{"formula": "K3HfZr2Te6", "sg": "Cm", "xc": "DFT-r2SCAN", "mean nearest-neighbour (NN) distance of zirconium for a coordination number of 6 [Å]": 2.959, "mean nearest-neighbour (NN) distance of hafnium for a coordination number of 6 [Å]": 2.925}
{"formula": "Al4HfZrN4", "sg": "P2/m", "xc": "r2SCAN+D3(BJ)", "mean nearest-neighbour (NN) distance of zirconium for a coordination number of 6 [Å]": 2.366, "mean nearest-neighbour (NN) distance of hafnium for a coordination number of 6 [Å]": 2.349}
{"formula": "Mg3HfZr2N6", "sg": "C2/m", "xc": "DFT-r2SCAN", "mean nearest-neighbour (NN) distance of zirconium for a coordination number of 6 [Å]": 2.220}
{"formula": "WTiZr2S8", "sg": "C2/m", "xc": "DFT-r2SCAN", "mean nearest-neighbour (NN) distance of zirconium for a coordination number of 6 [Å]": 2.553}
{"formula": "HfZr3S2Se4Te2", "sg": "Cm", "xc": "r2SCAN+D3(BJ)", "mean nearest-neighbour (NN) distance of zirconium for a coordination number of 6 [Å]": 2.703, "mean nearest-neighbour (NN) distance of hafnium for a coordination number of 6 [Å]": 2.716}
{"formula": "ZrPb3O8", "sg": "C222", "xc": "DFT-r2SCAN", "mean nearest-neighbour (NN) distance of zirconium for a coordination number of 6 [Å]": 2.105}
{"formula": "Zr3SnO8", "sg": "Immm", "xc": "DFT-r2SCAN", "mean nearest-neighbour (NN) distance of zirconium for a coordination number of 6 [Å]": 2.106}
{"formula": "ZrSn3O8", "sg": "Immm", "xc": "DFT-r2SCAN", "mean nearest-neighbour (NN) distance of zirconium for a coordination number of 6 [Å]": 2.097}
{"formula": "Zr2PtSe3STe2", "sg": "Cm", "xc": "r2SCAN+D3(BJ)", "mean nearest-neighbour (NN) distance of zirconium for a coordination number of 6 [Å]": 2.766}
{"formula": "Sr2Zr3O8", "sg": "C2/m", "xc": "DFT-HSE06", "mean nearest-neighbour (NN) distance of zirconium for a coordination number of 6 [Å]": 2.110}
{"formula": "zirconium(IV) sulfide", "sg": "C2/m", "xc": "DFT-r2SCAN", "mean nearest-neighbour (NN) distance of zirconium for a coordination number of 6 [Å]": 2.564}
{"formula": "Zr2TaSe4Te2", "sg": "C2/m", "xc": "DFT-PBEsol", "mean nearest-neighbour (NN) distance of zirconium for a coordination number of 6 [Å]": 2.735}